First-principles data

Within r2SCAN+rVV10, a C atom (in C8H19HfO3; bonded to O and 3 C; one of 2 alike) of the adsorbed product of the step O-Hf(OtBu)3* + H2O → O-Hf(OH)(OtBu)2* + tBuOH (earlier: Hf(OtBu)4 binds at O-H and loses OtBu as tBuOH) on monoclinic HfO2(-111) hydroxylated to 2.3 bridged and 2.3 terminal OH groups/nm² (adsorption density 0.76 nm⁻²) (remark: the product may have lower forms) is found to have a d(C–O) of 1.42 Å, a C-C bond distance of 1.53 Å and a z − z(top heavy atom of the adsorbate-free surface) of 3.7 Å. Within r2SCAN, an O atom (bonded to 4 In; 3.62 Å from the defect) at an O vacancy holding one H (charge +1; as H on metal; the missing O was bonded to 2 In and 1 Zn; nearest metals Zn at 1.8 Å, In at 2.1 Å, In at 2.6 Å, In at 3.7 Å and Zn at 3.8 Å) in non-crystalline In-Zn oxide of metal composition In:Zn = 2:1 (remark: not checked against measurements; a learned potential made the glass; includes a lasting rearrangement of the glass; without the cell's charged background, about 0.2 eV higher per unit of positive charge; with the core hole its sign may differ) is found to have an initial-state O 1s core-level shift (CLS) from the mean O binding energy in the defect-free film of 0.33 eV and a defect-induced initial-state shift in the O 1s binding energy of the same atom of 0.21 eV. An interstitial platinum atom in GaAs (defect charge of 0) was studied in r2SCAN, where its average Bader charge of 3 Ga atoms 2.5 Å from the defect center equals 0.68 e, its average Bader charge of 3 As atoms 2.5 Å from the defect center equals -0.57 e, its net Bader charge of one arsenic atom located 3.6 Å from the centre of the defect equals -0.65 e, its net Bader charge of one gallium atom located 3.6 Å from the centre of the defect equals 0.68 e, its average Bader charge of 3 Ga atoms 3.7 Å from the defect center equals 0.67 e and its average Bader charge of 3 As atoms 3.7 Å from the defect center equals -0.65 e. An O atom (neighbours Ga at 1.85 Å (which has 2 O), Ga at 1.92 Å (5 O), In at 2.16 Å (6 O); 2.54 Å from the defect) at an O vacancy with one H 2.7 Å away (charge -1; as H on metal; the missing O was bonded to 1 In, 1 Ga and 1 Zn; the metals nearest to the vacant site are In at 1.3 Å, Ga at 1.6 Å, Zn at 2.7 Å, In at 3.1 Å and Ga at 3.4 Å) in a-InGaZnO4 cooled at a rate of 270 × 10¹² K/s was studied in r2SCAN ΔSCF (remark: not checked against measurements; a learned potential made the glass; metals trap two of the electrons, and in HSE06 such forms are almost never as stable as charge +1; without the cell's charged background, about 0.2 eV higher per unit of positive charge), where its oxygen 1s core-level binding energy minus its mean value in the film without defects equals 0.02 eV.